At the DFT-HSE06 level, a CsCdTlCl6(11-20) slab [P312, trigonal] (film thickness 6.8 Å) shows a calculated band gap of 3.59 eV. At the HISS level, a SrAs(100) slab [Immm, orthorhombic] (film thickness 13.7 Å) shows a calculated band gap of 0.70 eV. According to DFT-r2SCAN, Pd2PtAu7Ag [Cm, monoclinic] has a calculated band gap of 0.00 eV. According to DFT-HSE06, a Mn5Ni(10-10) slab [P-62m, hexagonal] (film thickness 3.7 Å) has a calculated band gap of 0.00 eV. At the DFT-r2SCAN level, Ga4SbP3 [P63mc] shows a calculated band gap of 0.86 eV. According to HSEsol, a free-standing 2D crystal of InSb2Se [R3m, rhombohedral] (3L) has a calculated band gap of 0.00 eV. According to DFT-PBEsol, a SnSi3C(010) slab [Imm2, orthorhombic] (film thickness 5.6 Å) has a calculated band gap of 0.00 eV. According to DFT (LDA), Sc2NiIn2Sn4 [Cmmm, orthorhombic] has a calculated band gap of 0.00 eV. According to DFT-HSE06, the (110) surface of Heusler ZrNi2Ga [Fm-3m] (6.4 Å film) has a calculated band gap of 0.00 eV. Experiment gives bulk ZrNi2Ga (L2_1 Heusler, Fm-3m) a band gap of 0 eV (a metal, no gap). According to DFT-r2SCAN, Tl2HgBr4 [C2/m, monoclinic] has a calculated band gap of 2.21 eV. According to r2SCAN+SOC, VRh2Ga [P4/mmm, tetragonal] has a calculated band gap of 0.00 eV. According to vdW-DF3-opt1, Hf6CO2 [P-31m, trigonal] has a calculated band gap of 0.00 eV. At the HSE12s level, the (010) surface of Na2PtTe2 [Cmc21] (11.4 Å film) shows a calculated band gap of 1.15 eV. According to optB86b-vdW, HfZrMoGe2 [Cmmm] has a calculated band gap of 0.00 eV. At the DFT-PBEsol level, ordered Al0.75Ga0.25Sb0.5As0.5 [Amm2, orthorhombic] shows a calculated band gap of 0.47 eV. At the DFT (LDA) level, ordered Al0.125In0.125Ga0.75Te0.5Se0.5 [P1, triclinic] shows a calculated band gap of 0.40 eV.